Computed values

| compound | case | theory | remark | result |
|---|---|---|---|---|
| monoclinic Ga₂O₃ | P at the O position, O site, CN = 3 (Ga), d_avg = 1.91 Å, M = 1 μB (q = +2), 0 μB (q = +1), metastable at q = +1 | HSE06 | one charge is never the lowest (negative U); such values missed their lab check | E_rel (q = +2, from the q = +1 geometry) 1.15 eV; dimensionless Huang–Rhys coupling constant S for the defect relaxing in charge state +2 from its charge +1 geometry 34; effective mode energy in charge state +2, one-dimensional +2/+1 configuration coordinate 28 meV; E_rel (q = +1, from the q = +2 geometry) 1.19 eV; dimensionless Huang–Rhys coupling constant S for the defect relaxing in charge state +1 from its charge +2 geometry 33; effective mode energy in charge state +1, one-dimensional +2/+1 configuration coordinate 31 meV |
| Mo(110)-(2×1)-O (θ = 1/2, 3-fold hollow sites) | Cl atom (in Cl4W; bonded to W; one of 2 alike) of reacted WCl5 (split into Cl4W (on Mo and O) and Cl (on Mo)), adsorbed at a surface density of 0.89 × 10¹⁴ per cm² | PBEsol ΔSCF on r2SCAN+rVV10 geometries | its lab check passed, but had no case like this; other products may be lower | binding energy of the Cl 2p3/2 photoemission line (zero at the Fermi level, calibrated using one measured line) 198.21 eV |
| cubic perovskite SrTiO₃ | Co at the Ti position | r2SCAN | - | unpaired-spin count for q = +3 2 |
| Si₃Ge (P-4m2) with a substitutional V concentration of 7.5×10²⁰/cm³ (2.08% of Si lattice sites) | ordered alloy host, neutral periodic dopants, site surrounded by 2 Si and 2 Ge, undoped r2SCAN lattice kept, Wyckoff site symmetry mm2, no SOC | HSE06 on r2SCAN geometries | not checked against measurements; another form is close in energy, and other methods may prefer it | centroid of the minority-spin V d resonance in the conduction band, measured from the valence band maximum 2.02 eV; bottom of the minority-spin V d level in the conduction band above the valence band edge 1.41 eV; maximum energy of the minority-spin V d level within the conduction band above the VBM 2.63 eV; occupation of the minority-spin V d state in the CB 0.0 %; V projection of the minority-spin V d-like band in the CB 41 % |